Compound, Space group, System, Theory, Remark, A_iso(¹¹⁵In) [MHz], ¹¹⁵In dipolar hyperfine coupling T (A∥ = A_iso + 2T) [MHz]
InGaZnO4 (IGZO), "P2/m, No. 10", "F–F complex (F(i)–F(i)), Ga and Zn ordered in rows, charge -1, spin 1/2, about Cs symmetry, nucleus: In with 6 O at 2.14 to 2.24 Å, 3.12 Å from the atom with the most spin", HSE06, this charge is never the stable one; the isotropic part lacks core polarization, -17.4, -0.62
bixbyite In2O3, Ia-3, "Zn on In's site next to a vacancy of In, charge -1, spin 1/2, on the In site with 6 O at a mean 2.18 Å and the In site with 6 O at a mean 2.19 Å, about C1 symmetry, nucleus: In with 6 O at 2.14 to 2.35 Å, 3.21 Å from the atom with the most spin", r²SCAN on HSE06 geometries, the isotropic part lacks core polarization, -48.3, -0.88